With r²SCAN+rVV10, we obtain for Al adatom on freestanding pristine 1H-WSe2 monolayer, biaxially stretched by 4% (transition state for permeation through the layer) a ΔE_def(sheet) of 3.56 eV.
Calculations on Na substituting for Hf in monoclinic hafnia in No. 14 (spin state with total moment 1 μB for defect charge -2 and 0 μB for defect charge -3) with HISS (remark: one charge is never the lowest (negative U); such barriers missed their lab check, and real ones can be far lower) yield an electron capture barrier E_b (classical, CCD, initial charge state q = -2) of 1.16 eV and a non-radiative electron-capture barrier by Marcus theory, starting from charge state -2 of 1.38 eV.
Calculations on BN adsorbed on Al/Ni-terminated NiAl(110) with RPBE//rev-vdW-DF2 (remark: the same calculation in rev-vdW-DF2 missed its lab check) yield a ΔE_form with BH3, NH3 and H2 gases as the energy reference of 0.03 eV.
Calculations on an O atom (bonded to 3 Ir of the surface) of adsorbed atomic O on adsorbate-free Ir (111) facet (surface concentration Γ = 0.98 nm⁻²) with r²SCAN on r²SCAN+rVV10 geometries yield a Bader charge on O in the ground state of -0.78 e, a final-state Bader charge of O, including the core-hole charge of -0.62 e and a core-hole-induced increase in the adsorbate's Bader electron count (overestimates CT) of 0.84.
Calculations on dissociative electron ionisation of isolated P(SH)3 (products: P(SH)2, SH⁺, 2 e⁻) with B2GP-PLYP-D3(BJ)//ωB97X-D3(BJ) (remark: not checked against measurements) yield a thermochemical threshold E_th(0 K) of 12.82 eV.
Calculations on the gas-phase dissociative electron attachment e⁻ + InMe2(SiMe3) → InMe2 + SiMe3⁻ with PBE0-D3(BJ)//ωB97X-D3(BJ) (remark: not checked against measurements) yield a thermochemical threshold E_th(0 K) of 1.83 eV.
Calculations on CHNC adsorbed on the Rh (111) facet with rev-vdW-DF2 (remark: this method missed its lab check) yield a ΔE_form with CH4, NH3 and H2 gases as the energy reference of 3.49 eV.
With r²SCAN + T-matrix and Boltzmann transport, we obtain for As substituting for Al in sapphire (aluminum oxide) (q = -2, As displaced from the lattice site, without electron-phonon scattering, isotropic average) (remark: this method missed its lab check on dopants that give free carriers; the defect's scattering is probably a little low) a lattice contribution to the thermal conductivity at 300 K with 1 × 10¹⁷ defects per cm³ of 39.5 W/m-K, a k_L (300 K, defect conc. 1e18 cm⁻³) of 39.2 W/m-K, a κ_lat(300 K) at a defect concentration of 1×10¹⁹ cm⁻³ of 36.7 W/m-K, a κ_ph (T = 300 K, N_def = 1 × 10²⁰ cm⁻³) of 25.6 W/m-K and a κ_ph (T = 300 K, n_def = 1 × 10²¹ cm⁻³) of 11.8 W/m-K.
Calculations on La,Ce-codoped t-HfO2 (P42/nmc) with 6.25% La and 3.12% Ce on the cation sublattice and 1.56% of O sites vacant for charge compensation (fully relaxed Hf29La2CeO63 supercell, one special quasi-random structure) with r²SCAN+rVV10 (remark: not checked against measurements; the tetragonal cell is distorted, and is tetragonal only on average) yield a Hill bulk modulus, B_H of 215 GPa and an isotropic aggregate shear modulus, (G_V + G_R)/2 of 82 GPa.
With B2GP-PLYP-D3(BJ)//ωB97X-D3(BJ), we obtain for the gas-phase dissociative ionization e⁻ + IrHF2 → IrF2 + H⁺ + 2 e⁻ (remark: not checked against measurements) a thermochemical threshold E_th(0 K) of 16.30 eV.
Calculations on gaseous Zr(NHMe)4⁻ (doublet, anion of: tetrakis(methylamido)zirconium) with ωB97X-D3(BJ) (remark: more diffuse functions might bind the anion more; the ion is at best metastable) yield a center-to-ligand d_min(Zr–N) of 2.101 Å, a center-to-ligand d_max(Zr–N) of 2.131 Å, a smallest N–Zr–N bond angle of 95 ° and a largest N–Zr–N bond angle of 156 °.
Calculations on hydrogen-occupied oxygen vacancy (one H) in a-In-Ga-Zn-O, metal atomic ratio In:Ga:Zn = 3:1:1 (4-site average, local environment 2 In + 2 Zn) with hybrid DFT (HSE06) (remark: a learned potential made the glass; not checked against measurements; leaves out levels buried in the valence band; some of its traps are shallow in r2SCAN, and may ionise in a larger cell) yield an occupied defect-state KS energy minus CBM energy, charge -1 of -0.41 eV.
With transition-state theory on r²SCAN+rVV10, we obtain for tricarbonyl(1,3-cyclohexadiene)ruthenium adsorbed on a full inhibitor layer of (dimethylamino)trimethylsilane (bound by SiMe3(NMe2) + H* → SiC3H9* + C2H7N; 2.8 per nm²), less one molecule per cell, on a-SiO2 (4.1 OH/nm²) (simulation cell cross-section 1.45 nm²) (remark: not checked against measurements; one patch of a glass that a learned potential made; the slab has a lower form; with estimated vibrations) a molecular desorption activation energy from the local Arrhenius slope at 250 °C of 0.57 eV, a log10 of the desorption prefactor of the molecularly adsorbed species in s⁻¹ at 250 °C of 18.1, a common logarithm of k_des in s⁻¹ for the molecularly adsorbed species leaving intact at 150 °C of 11.2 and a common logarithm of k_des in s⁻¹ for the molecularly adsorbed species leaving intact at 250 °C of 12.5.
Calculations on SiH4* → SiH3* + H* on Co-precovered Co/Si-terminated CoSi(100) (20.5 Co/nm²) (cell cross-section 1.17 nm^2) with rev-vdW-DF2 (remark: not checked against measurements; it may split as it lands; an adsorbed state may be short-lived) yield a ΔE_rxn (species adsorbed separately) of -1.06 eV.
With transition-state theory on ωB97M-V//r²SCAN+rVV10, we obtain for the reaction P(SiH3)3(g) + Cl* → P(SiH3)2* + SiH3Cl(g) (exchange with a surface group; the two bonds swap partners) at a surface Ge atom on Cl-covered Ge(110) (1.36 nm² cell) (remark: not checked against measurements; includes the strain of a crowded layer) a log10 of the gas-surface reaction rate in s⁻¹ per free site at a reactant gas pressure of 1 Torr and 300 °C of -19.1, a log10 of the gas-surface reaction rate in s⁻¹ per free site at a reactant gas pressure of 1 Torr and 400 °C of -16.4, a log10 of the gas-surface reaction rate in s⁻¹ per free site at a reactant gas pressure of 1 Torr and 500 °C of -14.4, a common logarithm of the rate constant in s⁻¹ for the adsorbed reactant to cross the barrier at 300 °C of -11.7, a common logarithm of the rate constant in s⁻¹ for the adsorbed reactant to cross the barrier at 400 °C of -8.6 and a common logarithm of the rate constant in s⁻¹ for the adsorbed reactant to cross the barrier at 500 °C of -6.3.
With DFT (r2SCAN), we obtain for hydrogen-occupied oxygen vacancy (one H) in a-In-Ga-Zn-O, metal atomic ratio In:Ga:Zn = 1:1:2 (charge state +1, H–Zn bonds 1.67 and 1.72 Å, H–In bond 2.36 Å, shortest H–O distance 2.71 Å) (remark: a learned potential made the glass; this method's wavenumbers just missed their lab check) an ω_max of H (harmonic) of 1530 1/cm and a H Bader charge of -0.45 e.